* α-quartz SiO$_2$, Zr$_\text{Si}$-V$_\text{Si}$, charge -1, spin 1/2, about C1 symmetry, nucleus: O with 1 Si at 1.59 Å and 1 Zr at 2.10 Å, part of the defect, 2.66 Å from the atom with the most spin: r2SCAN on HSE06 geometries (remark: in a test radical the isotropic part was over 25% off the all-electron value) ¹⁷O isotropic hyperfine coupling constant -9.71 MHz, anisotropic part b of the ¹⁷O hyperfine interaction (A∥ = a$_{iso}$ + 2b) -6.57 MHz
* α-Al2O3 in R-3c, interstitial H next to interstitial O, charge 0, spin 1/2, about C1 symmetry, nucleus: O with 2 Al at 1.80 to 1.89 Å and 1 O at 1.86 Å, part of the defect and with the most spin: r2SCAN on HSE06 geometries (remark: this charge is never the stable one; in a test radical the isotropic part was over 25% off the all-electron value) ¹⁷O isotropic hyperfine coupling constant -99.9 MHz, anisotropic part b of the ¹⁷O hyperfine interaction (A∥ = a$_{iso}$ + 2b) -101 MHz
* monoclinic HfO2 in P21/c, Y on Hf's site next to a vacancy of O, charge 0, spin 1/2, on the O site with 3 Hf at a mean 2.08 Å, about C1 symmetry, nucleus: O with 2 Hf at 2.02 to 2.04 Å and 1 Y at 2.23 Å, 3.68 Å from the atom with the most spin: PBEsol on HSE06 geometries ¹⁷O isotropic hyperfine coupling constant -6.05 MHz, anisotropic part b of the ¹⁷O hyperfine interaction (A∥ = a$_{iso}$ + 2b) -1.63 MHz, ¹⁷O quadrupolar coupling constant C$_Q$ 1.24 MHz, Voronoi atomic spin population ρ 0.029 electrons
* ZnO, Ru$_\text{Zn}$, charge +3, spin 1/2, about Cs symmetry, nucleus: O with 3 Zn at 1.96 to 1.99 Å and 1 Ru at 2.08 Å, 2.08 Å from the atom with the most spin: DFT-HSE06 ¹⁷O isotropic hyperfine coupling constant 3.44 MHz, anisotropic part b of the ¹⁷O hyperfine interaction (A∥ = a$_{iso}$ + 2b) -1.75 MHz, ¹⁷O quadrupolar coupling constant C$_Q$ -2.24 MHz, asymmetry parameter η 0.42, Voronoi atomic spin population ρ 0.004 electrons, N$_p$↑ − N$_p$↓ in the atom's PAW sphere -0.003 electrons
* InGaZnO$_4$ in P2/m, Li$_\text{Zn}$-N$_\text{O}$, Ga and Zn ordered in rows, charge -1, spin 1/2, on the O site with 2 Ga and 2 Zn at a mean 2.03 Å, about Cs symmetry, nucleus: O with 1 Ga at 2.00 Å and 3 In at 2.19 to 2.21 Å, 2.79 Å from the atom with the most spin, mean of 2 alike: DD-PBE0 on HSE06 geometries ¹⁷O isotropic hyperfine coupling constant -7.99 MHz, anisotropic part b of the ¹⁷O hyperfine interaction (A∥ = a$_{iso}$ + 2b) -4.16 MHz, ¹⁷O quadrupolar coupling constant C$_Q$ -1.04 MHz, Voronoi atomic spin population ρ 0.022 electrons
* HfZrO$_4$ in Pc, Fe$_\text{Hf}$, polar orthorhombic phase, Hf and Zr in alternate (001) planes, charge +2, spin 2, about C1 symmetry, nucleus: O with 1 Fe at 1.85 Å, 2 Zr at 2.19 to 2.65 Å and 1 Hf at 2.35 Å, 1.85 Å from the atom with the most spin: DD-PBE0 on HSE06 geometries (remark: a lower, rearranged state exists; the ground state is unsure) ¹⁷O isotropic hyperfine coupling constant -3.04 MHz, anisotropic part b of the ¹⁷O hyperfine interaction (A∥ = a$_{iso}$ + 2b) 5.22 MHz, ¹⁷O quadrupolar coupling constant C$_Q$ -6.65 MHz, Voronoi atomic spin population ρ 0.028 electrons
* HfSiO$_4$ in I4$_1$/amd, V$_\text{O}$-V$_\text{Si}$, charge -1, spin 1/2, about C1 symmetry, nucleus: O with 1 Si at 1.62 Å and 2 Hf at 2.25 to 2.27 Å, 2.22 Å from the atom with the most spin: PBEsol on HSE06 geometries (remark: this charge is never the stable one) ¹⁷O isotropic hyperfine coupling constant -68.2 MHz, anisotropic part b of the ¹⁷O hyperfine interaction (A∥ = a$_{iso}$ + 2b) -16.9 MHz, ¹⁷O quadrupolar coupling constant C$_Q$ -4.04 MHz, Voronoi atomic spin population ρ 0.107 electrons
* β-Ga2O3 in C2/m, N on O's site next to a vacancy of O, charge 0, spin 1/2, on the O site with 3 Ga at a mean 1.91 Å and the O site with 4 Ga at a mean 2.01 Å, about Cs symmetry, nucleus: O with 3 Ga at 1.84 to 1.95 Å, 1.85 Å from the atom with the most spin, mean of 2 alike: DD-PBE0 on HSE06 geometries (remark: this charge is never the stable one) ¹⁷O isotropic hyperfine coupling constant -51.7 MHz, anisotropic part b of the ¹⁷O hyperfine interaction (A∥ = a$_{iso}$ + 2b) -10.3 MHz, ¹⁷O quadrupolar coupling constant C$_Q$ 6.69 MHz, Voronoi atomic spin population ρ 0.063 electrons
* rutile (TiO$_2$), Al$_\text{Ti}$, charge 0, spin 1/2, about C1 symmetry, nucleus: O with 2 Ti at 1.92 to 1.94 Å and 1 Al at 1.94 Å, 2.7 Å from the atom with the most spin: r2SCAN on HSE06 geometries (remark: in a test radical the isotropic part was over 25% off the all-electron value) ¹⁷O isotropic hyperfine coupling constant -6.78 MHz, anisotropic part b of the ¹⁷O hyperfine interaction (A∥ = a$_{iso}$ + 2b) -5.36 MHz